crystal, symmetry, functional, result
Li2ReCl6, "R-3, No. 148", r2SCAN+rVV10, net magnetic moment 0.00 μB per atom
Ba8Rh3O, "R-3m, No. 166", r2SCAN+rVV10, hydrostatic bulk modulus 13.6 GPa
LaAg3Zn, "I4mm, No. 107", r2SCAN, states at the Fermi level per eV per atom of its element (La 5d) 1.18; states at the Fermi level per eV per atom of its element (La 4f) 0.14; states at the Fermi level per eV per atom of its element (Ag 4d) 0.043; states at the Fermi level per eV per atom of its element (Zn 3d) 0.010
TlBS2, "R-3c, No. 167", r2SCAN+rVV10, formation energy -0.53 eV per atom